Calculated properties

[G0W0@ωB97X-D3(BJ)//ωB97X-D3(BJ)] gaseous CF3CHFCF3, name: 1,1,1,2,3,3,3-heptafluoropropane (remark: not checked against measurements): electron binding energy of occupied level 10, numbered downward from the highest with degenerate levels taken together = 20.8 eV, electron binding energy of occupied level 11, numbered downward from the highest with degenerate levels taken together = 21.3 eV, electron binding energy of occupied level 12, numbered downward from the highest with degenerate levels taken together = 21.5 eV, electron binding energy of occupied level 13, numbered downward from the highest with degenerate levels taken together = 23.3 eV, electron binding energy of occupied level 14, numbered downward from the highest with degenerate levels taken together = 24.6 eV, electron binding energy of occupied level 15, numbered downward from the highest with degenerate levels taken together = 27.2 eV
[G0W0@ωB97X-D3(BJ)//ωB97X-D3(BJ)] gaseous GeMe2I2, name: diiododimethylgermane (remark: not checked against measurements): electron binding energy of occupied level 10, numbered downward from the highest with degenerate levels taken together = 20.7 eV, electron binding energy of occupied level 11, numbered downward from the highest with degenerate levels taken together = 21.4 eV, electron binding energy of occupied level 12, numbered downward from the highest with degenerate levels taken together = 22.8 eV, electron binding energy of occupied level 13, numbered downward from the highest with degenerate levels taken together = 23.4 eV